According to HSE06 + Boltzmann transport with a constant relaxation time, cubic Laves phase HfW2 (r2SCAN structure) (remark: the same calculation in r2SCAN missed its lab check on Hall coefficients for a constant mean free path; the mean Hall coefficient's sign depends on the scattering that is assumed) has an ordinary Hall effect (OHE) coefficient at 295 K (weak field, negative for electrons) of 0.580 ×10⁻¹⁰ m³/C.
According to r2SCAN + Boltzmann transport with a constant mean free path, NiAsSe (P213) (r2SCAN structure) (remark: this method missed its lab check; the mean Hall coefficient's sign depends on the scattering that is assumed; the bands' parts of the mean Hall coefficient nearly cancel, so unequal scattering could change even its sign) has an ordinary Hall effect (OHE) coefficient at 295 K (weak field, negative for electrons) of 0.964 ×10⁻¹⁰ m³/C.
According to HSE06 + Boltzmann transport with a constant relaxation time, rock-salt HgTe (Fm-3m) (r2SCAN structure) (remark: the same calculation in r2SCAN missed its lab check on Hall coefficients for a constant mean free path; without dispersion, so weakly bound layers or chains may lie too far apart; the lattice has imaginary phonons at 295 K in one or more functionals; the mean Hall coefficient's sign depends on the scattering that is assumed) has an ordinary Hall effect (OHE) coefficient at 295 K (weak field, negative for electrons) of -2.95 ×10⁻¹⁰ m³/C.
According to LAK + Boltzmann transport with a constant mean free path, LuNi2Al3 (P6/mmm) (r2SCAN structure) (remark: the same calculation in r2SCAN missed its lab check; the mean Hall coefficient's sign depends on the scattering that is assumed) has a weak-field ordinary Hall coefficient at 295 K with the magnetic field along the a axis of 0.466 ×10⁻¹⁰ m³/C, a 295 K low-field ordinary Hall coefficient (B along c, electrons negative, holes positive) of -11.6 ×10⁻¹⁰ m³/C and a directionally averaged low-field Hall coefficient R0 at T = 295 K of -3.57 ×10⁻¹⁰ m³/C.
At the PBEsol + Boltzmann transport with a constant mean free path level, monoclinic TaS3 (P21/m) (r2SCAN structure, axes b < a < c) (remark: the same calculation in r2SCAN missed its lab check; without dispersion, so weakly bound layers or chains may lie too far apart; a component's sign depends on the scattering that is assumed; so anisotropic that a polycrystal's value can lie far from the mean; numerically unsure, as it hardly conducts in one direction) shows a directionally averaged low-field Hall coefficient R0 at T = 295 K of -69.4 ×10⁻¹⁰ m³/C.
According to r2SCAN + Boltzmann transport with a constant mean free path, Lu2Ir3Si5 (Ibam) (r2SCAN structure, axes c < a < b) (remark: this method missed its lab check; the bands' parts of the mean Hall coefficient nearly cancel, so unequal scattering could change even its sign) has a weak-field ordinary Hall coefficient at 295 K with the magnetic field along the a axis of 8.32 ×10⁻¹⁰ m³/C, an ordinary Hall coefficient R0 at 295 K in a weak field parallel to b (negative for electron-like carriers) of 0.042 ×10⁻¹⁰ m³/C, a 295 K low-field ordinary Hall coefficient (B along c, electrons negative, holes positive) of 3.72 ×10⁻¹⁰ m³/C and a directionally averaged low-field Hall coefficient R0 at T = 295 K of 4.03 ×10⁻¹⁰ m³/C.
According to PBEsol + Boltzmann transport with a constant mean free path, Zr2Zn (I4/mmm) (r2SCAN structure) (remark: the same calculation in r2SCAN missed its lab check; the lattice has imaginary phonons at 295 K in one or more functionals) has a weak-field ordinary Hall coefficient at 295 K with the magnetic field along the a axis of -0.762 ×10⁻¹⁰ m³/C, a 295 K low-field ordinary Hall coefficient (B along c, electrons negative, holes positive) of -0.755 ×10⁻¹⁰ m³/C and a directionally averaged low-field Hall coefficient R0 at T = 295 K of -0.759 ×10⁻¹⁰ m³/C.
According to PBEsol + Boltzmann transport with a constant mean free path, SrHg3 (P63/mmc) (r2SCAN structure) (remark: the same calculation in r2SCAN missed its lab check; a component's sign depends on the scattering that is assumed) has a weak-field ordinary Hall coefficient at 295 K with the magnetic field along the a axis of -3.49 ×10⁻¹⁰ m³/C, a 295 K low-field ordinary Hall coefficient (B along c, electrons negative, holes positive) of 1.93 ×10⁻¹⁰ m³/C and a directionally averaged low-field Hall coefficient R0 at T = 295 K of -1.69 ×10⁻¹⁰ m³/C.
According to HSE06 + Boltzmann transport with a constant mean free path, Ir3Si (I4/mcm) (r2SCAN structure) (remark: the same calculation in r2SCAN missed its lab check; the mean Hall coefficient's sign depends on the scattering that is assumed) has a weak-field ordinary Hall coefficient at 295 K with the magnetic field along the a axis of 0.819 ×10⁻¹⁰ m³/C, a 295 K low-field ordinary Hall coefficient (B along c, electrons negative, holes positive) of 3.22 ×10⁻¹⁰ m³/C and a directionally averaged low-field Hall coefficient R0 at T = 295 K of 1.62 ×10⁻¹⁰ m³/C.
At the r2SCAN + Boltzmann transport with a constant relaxation time level, Li2La2Si3 (Cmcm) (r2SCAN structure, axes a < c < b) (remark: this method missed its lab check on Hall coefficients for a constant mean free path; the mean Hall coefficient's sign depends on the scattering that is assumed; so anisotropic that a polycrystal's value can lie far from the mean) shows a weak-field ordinary Hall coefficient at 295 K with the magnetic field along the a axis of -22.8 ×10⁻¹⁰ m³/C, an ordinary Hall coefficient R0 at 295 K in a weak field parallel to b (negative for electron-like carriers) of 32.6 ×10⁻¹⁰ m³/C, a 295 K low-field ordinary Hall coefficient (B along c, electrons negative, holes positive) of 30.9 ×10⁻¹⁰ m³/C and a directionally averaged low-field Hall coefficient R0 at T = 295 K of 13.6 ×10⁻¹⁰ m³/C.
At the r2SCAN + Boltzmann transport with a constant mean free path level, Lu5Ge3C (P63/mcm) (r2SCAN structure) (remark: this method missed its lab check; the bands' parts of the mean Hall coefficient nearly cancel, so unequal scattering could change even its sign; so anisotropic that a polycrystal's value can lie far from the mean) shows a weak-field ordinary Hall coefficient at 295 K with the magnetic field along the a axis of 10.4 ×10⁻¹⁰ m³/C, a 295 K low-field ordinary Hall coefficient (B along c, electrons negative, holes positive) of -13.5 ×10⁻¹⁰ m³/C and a directionally averaged low-field Hall coefficient R0 at T = 295 K of 2.42 ×10⁻¹⁰ m³/C.
According to r2SCAN + spin-orbit coupling + Boltzmann transport with a constant relaxation time, SrZn5 (Pnma) (r2SCAN structure, axes b < c < a) (remark: the same calculation in r2SCAN missed its lab check on Hall coefficients for a constant mean free path; a component's sign depends on the scattering that is assumed) has a weak-field ordinary Hall coefficient at 295 K with the magnetic field along the a axis of 1.25 ×10⁻¹⁰ m³/C, an ordinary Hall coefficient R0 at 295 K in a weak field parallel to b (negative for electron-like carriers) of -0.058 ×10⁻¹⁰ m³/C, a 295 K low-field ordinary Hall coefficient (B along c, electrons negative, holes positive) of -0.729 ×10⁻¹⁰ m³/C and a directionally averaged low-field Hall coefficient R0 at T = 295 K of 0.156 ×10⁻¹⁰ m³/C.
According to PBEsol + Boltzmann transport with a constant relaxation time, KRh2P2 (I4/mmm) (r2SCAN structure) (remark: the same calculation in r2SCAN missed its lab check on Hall coefficients for a constant mean free path; a component's sign depends on the scattering that is assumed; so anisotropic that a polycrystal's value can lie far from the mean) has a weak-field ordinary Hall coefficient at 295 K with the magnetic field along the a axis of -1.35 ×10⁻¹⁰ m³/C, a 295 K low-field ordinary Hall coefficient (B along c, electrons negative, holes positive) of -5.11 ×10⁻¹⁰ m³/C and a directionally averaged low-field Hall coefficient R0 at T = 295 K of -2.61 ×10⁻¹⁰ m³/C.
According to r2SCAN + spin-orbit coupling + Boltzmann transport with a constant mean free path, LuPb3 (Pm-3m) (r2SCAN structure) (remark: the same calculation in r2SCAN missed its lab check) has an ordinary Hall effect (OHE) coefficient at 295 K (weak field, negative for electrons) of 9.14 ×10⁻¹⁰ m³/C.
According to r2SCAN + spin-orbit coupling + Boltzmann transport with a constant mean free path, LaRh3Ga2 (P6/mmm) (r2SCAN structure) (remark: the same calculation in r2SCAN missed its lab check; may not be converged; so anisotropic that a polycrystal's value can lie far from the mean) has a weak-field ordinary Hall coefficient at 295 K with the magnetic field along the a axis of -0.708 ×10⁻¹⁰ m³/C, a 295 K low-field ordinary Hall coefficient (B along c, electrons negative, holes positive) of 10.3 ×10⁻¹⁰ m³/C and a directionally averaged low-field Hall coefficient R0 at T = 295 K of 2.98 ×10⁻¹⁰ m³/C.
At the r2SCAN + spin-orbit coupling + Boltzmann transport with a constant mean free path level, HfIrGe (Pnma) (r2SCAN structure, axes b < a < c) (remark: the same calculation in r2SCAN missed its lab check; the mean Hall coefficient's sign depends on the scattering that is assumed) shows a weak-field ordinary Hall coefficient at 295 K with the magnetic field along the a axis of -1.75 ×10⁻¹⁰ m³/C, an ordinary Hall coefficient R0 at 295 K in a weak field parallel to b (negative for electron-like carriers) of 0.749 ×10⁻¹⁰ m³/C, a 295 K low-field ordinary Hall coefficient (B along c, electrons negative, holes positive) of -1.71 ×10⁻¹⁰ m³/C and a directionally averaged low-field Hall coefficient R0 at T = 295 K of -0.905 ×10⁻¹⁰ m³/C.
According to HSE06 + Boltzmann transport with a constant mean free path, Sc2Ir5SiB2 (P4/mbm) (r2SCAN structure) (remark: the same calculation in r2SCAN missed its lab check; so anisotropic that a polycrystal's value can lie far from the mean) has a weak-field ordinary Hall coefficient at 295 K with the magnetic field along the a axis of -3.33 ×10⁻¹⁰ m³/C, a 295 K low-field ordinary Hall coefficient (B along c, electrons negative, holes positive) of -13.0 ×10⁻¹⁰ m³/C and a directionally averaged low-field Hall coefficient R0 at T = 295 K of -6.57 ×10⁻¹⁰ m³/C.
According to r2SCAN + Boltzmann transport with a constant mean free path, LuOsB2 (Pnma) (r2SCAN structure, axes b < a < c) (remark: this method missed its lab check; a component's sign depends on the scattering that is assumed; the bands' parts of the mean Hall coefficient nearly cancel, so unequal scattering could change even its sign) has a weak-field ordinary Hall coefficient at 295 K with the magnetic field along the a axis of -10.5 ×10⁻¹⁰ m³/C, an ordinary Hall coefficient R0 at 295 K in a weak field parallel to b (negative for electron-like carriers) of 5.00 ×10⁻¹⁰ m³/C, a 295 K low-field ordinary Hall coefficient (B along c, electrons negative, holes positive) of -0.095 ×10⁻¹⁰ m³/C and a directionally averaged low-field Hall coefficient R0 at T = 295 K of -1.85 ×10⁻¹⁰ m³/C.
At the LAK + Boltzmann transport with a constant relaxation time level, Na2CdSn (P63/mmc) (r2SCAN structure) (remark: the same calculation in r2SCAN missed its lab check on Hall coefficients for a constant mean free path; its Fermi surface is small, so slight doping could change this greatly; so anisotropic that a polycrystal's value can lie far from the mean) shows a weak-field ordinary Hall coefficient at 295 K with the magnetic field along the a axis of -592 ×10⁻¹⁰ m³/C, a 295 K low-field ordinary Hall coefficient (B along c, electrons negative, holes positive) of 633 ×10⁻¹⁰ m³/C and a directionally averaged low-field Hall coefficient R0 at T = 295 K of -184 ×10⁻¹⁰ m³/C.
According to r2SCAN + spin-orbit coupling + Boltzmann transport with a constant relaxation time, LaPdP (P63/mmc) (r2SCAN structure) (remark: the same calculation in r2SCAN missed its lab check on Hall coefficients for a constant mean free path; the mean Hall coefficient's sign depends on the scattering that is assumed; so anisotropic that a polycrystal's value can lie far from the mean) has a weak-field ordinary Hall coefficient at 295 K with the magnetic field along the a axis of 31.1 ×10⁻¹⁰ m³/C, a 295 K low-field ordinary Hall coefficient (B along c, electrons negative, holes positive) of 39.9 ×10⁻¹⁰ m³/C and a directionally averaged low-field Hall coefficient R0 at T = 295 K of 34.0 ×10⁻¹⁰ m³/C.
According to r2SCAN + spin-orbit coupling + Boltzmann transport with a constant relaxation time, Hf3Cu4Si4 (Immm) (r2SCAN structure, axes a < b < c) (remark: the same calculation in r2SCAN missed its lab check on Hall coefficients for a constant mean free path) has a weak-field ordinary Hall coefficient at 295 K with the magnetic field along the a axis of -0.875 ×10⁻¹⁰ m³/C, an ordinary Hall coefficient R0 at 295 K in a weak field parallel to b (negative for electron-like carriers) of 2.79 ×10⁻¹⁰ m³/C, a 295 K low-field ordinary Hall coefficient (B along c, electrons negative, holes positive) of 7.87 ×10⁻¹⁰ m³/C and a directionally averaged low-field Hall coefficient R0 at T = 295 K of 3.26 ×10⁻¹⁰ m³/C.
According to r2SCAN + Boltzmann transport with a constant mean free path, Lu6Ni2Sn (Immm) (r2SCAN structure, axes a < b < c) (remark: this method missed its lab check; the bands' parts of the mean Hall coefficient nearly cancel, so unequal scattering could change even its sign) has a weak-field ordinary Hall coefficient at 295 K with the magnetic field along the a axis of -6.63 ×10⁻¹⁰ m³/C, an ordinary Hall coefficient R0 at 295 K in a weak field parallel to b (negative for electron-like carriers) of 7.86 ×10⁻¹⁰ m³/C, a 295 K low-field ordinary Hall coefficient (B along c, electrons negative, holes positive) of 3.33 ×10⁻¹⁰ m³/C and a directionally averaged low-field Hall coefficient R0 at T = 295 K of 1.52 ×10⁻¹⁰ m³/C.
According to r2SCAN + Boltzmann transport with a constant mean free path, Hf2PdSb3 (P-4m2) (r2SCAN structure) (remark: this method missed its lab check; so anisotropic that a polycrystal's value can lie far from the mean) has a weak-field ordinary Hall coefficient at 295 K with the magnetic field along the a axis of 8.39 ×10⁻¹⁰ m³/C, a 295 K low-field ordinary Hall coefficient (B along c, electrons negative, holes positive) of -1.21 ×10⁻¹⁰ m³/C and a directionally averaged low-field Hall coefficient R0 at T = 295 K of 5.19 ×10⁻¹⁰ m³/C.
According to PBEsol + Boltzmann transport with a constant mean free path, PdHg (P213) (r2SCAN structure) (remark: the same calculation in r2SCAN missed its lab check) has an ordinary Hall effect (OHE) coefficient at 295 K (weak field, negative for electrons) of -0.838 ×10⁻¹⁰ m³/C.
At the PBEsol + Boltzmann transport with a constant relaxation time level, TiAs2 (Pnnm) (r2SCAN structure, axes c < a < b) (remark: the same calculation in r2SCAN missed its lab check on Hall coefficients for a constant mean free path; so anisotropic that a polycrystal's value can lie far from the mean) shows a weak-field ordinary Hall coefficient at 295 K with the magnetic field along the a axis of -18.7 ×10⁻¹⁰ m³/C, an ordinary Hall coefficient R0 at 295 K in a weak field parallel to b (negative for electron-like carriers) of -4.45 ×10⁻¹⁰ m³/C, a 295 K low-field ordinary Hall coefficient (B along c, electrons negative, holes positive) of -38.4 ×10⁻¹⁰ m³/C and a directionally averaged low-field Hall coefficient R0 at T = 295 K of -20.5 ×10⁻¹⁰ m³/C.
At the r2SCAN + spin-orbit coupling + Boltzmann transport with a constant mean free path level, ScCu4In (F-43m) (r2SCAN structure) (remark: the same calculation in r2SCAN missed its lab check; the mean Hall coefficient's sign depends on the scattering that is assumed) shows an ordinary Hall effect (OHE) coefficient at 295 K (weak field, negative for electrons) of 16.7 ×10⁻¹⁰ m³/C.
At the r2SCAN + spin-orbit coupling + Boltzmann transport with a constant relaxation time level, YRu2Ge2 (I4/mmm) (r2SCAN structure) (remark: the same calculation in r2SCAN missed its lab check on Hall coefficients for a constant mean free path) shows a weak-field ordinary Hall coefficient at 295 K with the magnetic field along the a axis of 3.29 ×10⁻¹⁰ m³/C, a 295 K low-field ordinary Hall coefficient (B along c, electrons negative, holes positive) of 0.182 ×10⁻¹⁰ m³/C and a directionally averaged low-field Hall coefficient R0 at T = 295 K of 2.25 ×10⁻¹⁰ m³/C.
At the LAK + Boltzmann transport with a constant mean free path level, Zr2PdH2 (I4/mmm) (r2SCAN structure) (remark: the same calculation in r2SCAN missed its lab check) shows a weak-field ordinary Hall coefficient at 295 K with the magnetic field along the a axis of -1.02 ×10⁻¹⁰ m³/C, a 295 K low-field ordinary Hall coefficient (B along c, electrons negative, holes positive) of 0.152 ×10⁻¹⁰ m³/C and a directionally averaged low-field Hall coefficient R0 at T = 295 K of -0.632 ×10⁻¹⁰ m³/C.
At the PBEsol + Boltzmann transport with a constant mean free path level, LaNi2B2C (I4/mmm) (r2SCAN structure) (remark: the same calculation in r2SCAN missed its lab check; a component's sign depends on the scattering that is assumed) shows a weak-field ordinary Hall coefficient at 295 K with the magnetic field along the a axis of -1.25 ×10⁻¹⁰ m³/C, a 295 K low-field ordinary Hall coefficient (B along c, electrons negative, holes positive) of 0.002 ×10⁻¹⁰ m³/C and a directionally averaged low-field Hall coefficient R0 at T = 295 K of -0.832 ×10⁻¹⁰ m³/C.
According to LAK + Boltzmann transport with a constant mean free path, D019 WIr3 (P63/mmc) (r2SCAN structure) (remark: the same calculation in r2SCAN missed its lab check; a component's sign depends on the scattering that is assumed) has a weak-field ordinary Hall coefficient at 295 K with the magnetic field along the a axis of -1.12 ×10⁻¹⁰ m³/C, a 295 K low-field ordinary Hall coefficient (B along c, electrons negative, holes positive) of 2.86 ×10⁻¹⁰ m³/C and a directionally averaged low-field Hall coefficient R0 at T = 295 K of 0.209 ×10⁻¹⁰ m³/C.
At the PBEsol + Boltzmann transport with a constant relaxation time level, LuZn12 (I4/mmm) (r2SCAN structure) (remark: the same calculation in r2SCAN missed its lab check on Hall coefficients for a constant mean free path; the mean Hall coefficient's sign depends on the scattering that is assumed) shows a weak-field ordinary Hall coefficient at 295 K with the magnetic field along the a axis of -2.03 ×10⁻¹⁰ m³/C, a 295 K low-field ordinary Hall coefficient (B along c, electrons negative, holes positive) of 1.16 ×10⁻¹⁰ m³/C and a directionally averaged low-field Hall coefficient R0 at T = 295 K of -0.968 ×10⁻¹⁰ m³/C.
At the r2SCAN + spin-orbit coupling + Boltzmann transport with a constant relaxation time level, Rh3P2 (P-4m2) (r2SCAN structure) (remark: the same calculation in r2SCAN missed its lab check on Hall coefficients for a constant mean free path; the lattice has imaginary phonons at 295 K in one or more functionals) shows a weak-field ordinary Hall coefficient at 295 K with the magnetic field along the a axis of 0.677 ×10⁻¹⁰ m³/C, a 295 K low-field ordinary Hall coefficient (B along c, electrons negative, holes positive) of -1.07 ×10⁻¹⁰ m³/C and a directionally averaged low-field Hall coefficient R0 at T = 295 K of 0.093 ×10⁻¹⁰ m³/C.